{"compound": "ZnInGaO4", "space_group": "R3m", "system": "As on Zn's site, ordered model, charge +1, no free-carrier scattering, 1e20 defects/cm³", "method": "HSE06 (partly with r²SCAN force constants) + T-matrix and Boltzmann transport", "remark": "the same calculation in r2SCAN missed its lab check on dopants that give free carriers; the real, disordered material conducts heat much less well", "mean inverse phonon lifetime at 1.5 THz from the defect mass difference alone [ns⁻¹]": 0.012, "mean inverse phonon lifetime at 4 THz from the defect mass difference alone [ns⁻¹]": 3.3}